r2SCAN+rVV10 on rev-vdW-DF2 geometries run on bare Ta(110), ordered monolayer of the phosphonic acid C12H24F3O3P (R-PO(OH)2 → RPO3H* + ½ H2, R = 12,12,12-trifluorododecyl), 4.35 molecules per nm², 1 per cell (remark: this kind of calculation missed its lab check; such changes were mostly too negative) finished: change in work function on coating = -0.90 eV
BEEF-vdW on rev-vdW-DF2 geometries run on bare GaN(10-10), ordered monolayer of the phosphonic acid C18H39O3P (R-PO(OH)2 → RPO3H* + H*, R = octadecyl, H* on a surface anion), 4.06 molecules per nm², 2 per cell (remark: this kind of calculation missed its lab check; such changes were mostly too negative; protons moved, so the layer isn't quite the equation's product) finished: change in work function on coating (the step in the vacuum level, with no band bending) = 0.45 eV
r2SCAN+rVV10 on rev-vdW-DF2 geometries run on bare Ni(111), ordered monolayer of the amine C10H6F17N (R-NH2 → RNH2*, R = 1H,1H,2H,2H-perfluorodecyl), 2.4 molecules per nm², 1 per cell (remark: this kind of calculation missed its lab check; such changes were mostly too negative) finished: change in work function on coating = -1.09 eV
rev-vdW-DF2 run on bare Ga2O3(010) in its β phase, ordered monolayer of the alcohol C8H18O (R-OH → RO* + H*, R = octyl, H* on a surface anion), 4.37 molecules per nm², 3 per cell (remark: this kind of calculation missed its lab check; such changes were mostly too negative) finished: change in work function on coating (the step in the vacuum level, with no band bending) = -1.74 eV
rev-vdW-DF2 run on bare CoSi2(111), ending in a Si-Co-Si trilayer, ordered monolayer of the phosphonic acid C8H19O3P (R-PO(OH)2 → RPO3H* + ½ H2, R = octyl), 3.28 molecules per nm², 2 per cell (remark: this kind of calculation missed its lab check; such changes were mostly too negative; includes a rearrangement of the surface) finished: change in work function on coating = -2.32 eV
BEEF-vdW on rev-vdW-DF2 geometries run on bare (101) surface of anatase TiO2, ordered monolayer of the sulfonic acid C10H5F17O3S (R-SO3H → RSO3* + H*, R = 1H,1H,2H,2H-perfluorodecyl, H* on a surface anion), 2.07 molecules per nm², 2 per cell (remark: this kind of calculation missed its lab check; such changes were mostly too negative) finished: change in work function on coating (the step in the vacuum level, with no band bending) = 0.25 eV
rev-vdW-DF2 run on bare Mo2N(001) in its β phase, ordered monolayer of the carboxylic acid C19H38O2 (R-COOH → RCOO* + ½ H2, R = octadecyl), 5.54 molecules per nm², 1 per cell (remark: this kind of calculation missed its lab check; r2SCAN+rVV10's magnetism here may be an artefact; such changes were mostly too negative) finished: change in work function on coating = -1.05 eV
rev-vdW-DF2 run on bare Ru(10-10), ordered monolayer of the amine C4H11N (R-NH2 → RNH2*, R = butyl), 4.36 molecules per nm², 1 per cell (remark: this kind of calculation missed its lab check; such changes were mostly too negative) finished: change in work function on coating = -2.76 eV
BEEF-vdW on rev-vdW-DF2 geometries run on bare rutile SnO2(110), ordered monolayer of the thiol C6H5F9S (R-SH → RS* + H*, R = 1H,1H,2H,2H-perfluorohexyl, H* on a surface anion), 3.11 molecules per nm², 2 per cell (remark: this kind of calculation missed its lab check; sensitive to the slab's thickness; such changes were mostly too negative) finished: change in work function on coating (the step in the vacuum level, with no band bending) = 0.14 eV
rev-vdW-DF2 run on Ag(111) (clean surface), ordered monolayer of the carboxylic acid C3H6O2 (R-COOH → RCOO* + ½ H2, R = ethyl), 4.63 molecules per nm², 1 per cell (remark: this kind of calculation missed its lab check; such changes were mostly too negative) finished: change in work function on coating = -0.16 eV
BEEF-vdW on rev-vdW-DF2 geometries run on Ir(111) (clean surface), ordered monolayer of the alcohol C8H18O (R-OH → RO* + ½ H2, R = octyl), 4.49 molecules per nm², 2 per cell (remark: this kind of calculation missed its lab check; such changes were mostly too negative) finished: change in work function on coating = -0.88 eV
r2SCAN+rVV10 on rev-vdW-DF2 geometries run on bare WC(0001), ending in W, ordered monolayer of the phosphonic acid C6H7O3P (R-PO(OH)2 → RPO3H* + ½ H2, R = phenyl), 3.9 molecules per nm², 2 per cell (remark: this kind of calculation missed its lab check; such changes were mostly too negative) finished: change in work function on coating = -3.02 eV
optB88-vdW on rev-vdW-DF2 geometries run on Rh(111) (clean surface), ordered monolayer of the alkyne C10H18 (R-C≡CH → RCC* + ½ H2, R = octyl), 4.6 molecules per nm², 2 per cell (remark: this kind of calculation missed its lab check; such changes were mostly too negative; noisy by about 0.05 eV) finished: change in work function on coating = -1.42 eV
rev-vdW-DF2 run on Al(111) (clean surface), ordered monolayer of the thiol C12H23F3S (R-SH → RS* + ½ H2, R = 12,12,12-trifluorododecyl), 4.15 molecules per nm², 2 per cell (remark: this kind of calculation missed its lab check; such changes were mostly too negative; a thicker slab binds a little more weakly) finished: change in work function on coating = 0.89 eV
rev-vdW-DF2 run on Cu(100) (clean surface), ordered monolayer of C6H6O (R-OH → RO* + ½ H2, R = phenyl), 3.94 molecules per nm², 2 per cell (remark: this kind of calculation missed its lab check; such changes were mostly too negative) finished: change in work function on coating = -0.55 eV
r2SCAN+rVV10 on rev-vdW-DF2 geometries run on wurtzite ZnO, clean (10-10) surface, ordered monolayer of the carboxylic acid C19H38O2 (R-COOH → RCOO* + H*, R = octadecyl, H* on a surface anion), 3.98 molecules per nm², 2 per cell (remark: this kind of calculation missed its lab check; such changes were mostly too negative) finished: change in work function on coating (the step in the vacuum level, with no band bending) = -0.59 eV